| Formula | System | Theory | Remark | Result |
|---|---|---|---|---|
| unsupported (001) nanosheet comprising 8 cationic layers of t-ZrO2 (P42/nmc) | indexed with a = 3.6 Å, b = 3.6 Å, c = 5.2 Å, coverage of 2 H2O per 26 Å² on each surface | PBEsol on r²SCAN+rVV10 geometries | not checked against measurements; it may have no barrier to the lower form; only metastable | relative energy ΔE taking the bulk m-phase (P21/c) and isolated H2O at 0 K as zero 97.9 meV per cation |
| unsupported 6-cation-layer (010) slab cleaved from ferroelectric o-Hf0.5Zr0.5O2 (Pca21) | polar axis: c, ordering: alternate Hf and Zr planes, adsorbate loading per face: 2 H2O per 27 Å² | PBEsol on r²SCAN+rVV10 geometries | not checked against measurements | relative energy ΔE taking the bulk m-phase (P21/c) and isolated H2O at 0 K as zero 15.1 meV per cation; energy of the parent bulk crystal relative to the bulk monoclinic (P21/c) phase 55.2 meV per cation |
| unsupported (001) nanosheet comprising 8 cationic layers of m-HfO2 (P21/c) | 2 H2O adsorbed on each surface per 26 Å² cell | r²SCAN+rVV10 | not checked against measurements | relative energy ΔE taking the bulk m-phase (P21/c) and isolated H2O at 0 K as zero -7.4 meV per cation |